According to GGA-PBEsol, In4TeS3 (space group Pm) (remark: doubtful: the cell and its end members may not have kept one structure) has a mixing energy relative to InS and InTe in the Pnnm structure of 32.33 meV per atom.